Simulation summary

180° polarization domain wall on the (110) plane of orthorhombic ZrO2 (space group No. 29, Pca2_1), with the tetragonal pattern reversed and the polar layers shifted by half a cell by PBEsol (remark: not checked against measurements) -> ΔP across the wall (O staying in its cation tetrahedron) 108.8 μC/cm2
180° domain boundary on (31-40) in wurtzite CuI, kinked IDB*, kink spacing 3½ cells, migrating by kink motion by PBEsol (remark: not checked against measurements) -> change in polarization across the domain wall 53.7 μC/cm2